Calculated properties

When Zr(NMe2)4 adsorbed on hydroxylated monoclinic HfO2(001), with 7.6 bridging OH per nm² (coverage 0.95 per nm², reacted: ZrC8H26N4 (with H2 from the surface, on O)) is calculated with ωB97M-V//r²SCAN+rVV10 (remark: not checked against measurements; other products may be lower), the adsorption energy of the reacted state relative to the gas-phase molecule (negative if exothermic) is -3.17 eV.